DFT results

With HSE06, we obtain for interstitial H (charge 0; as H on metal; nearest metals Ga at 1.7 Å, Ga at 2.7 Å, In at 2.9 Å, Ga at 3.0 Å and Ga at 3.1 Å) in amorphous In-Ga-Zn oxide (In:Ga:Zn = 1:2:1) (remark: not checked against measurements; a learned potential made the glass) an energy relative to the mean of the two neighbouring charge states, positive if this form is never stable, counting only the hydride at -1 of 2.36 eV.

With HSE06, we obtain for interstitial H (charge 0; as H on metal; nearest metals Zn at 1.7 Å, Zn at 2.3 Å, In at 2.7 Å, Ga at 2.7 Å and Zn at 3.0 Å) in amorphous mixed oxide of indium, gallium and zinc in the atomic proportions 1:1:2 (remark: not checked against measurements; a learned potential made the glass) an energy relative to the mean of the two neighbouring charge states, positive if this form is never stable, counting only the hydride at -1 of 1.79 eV.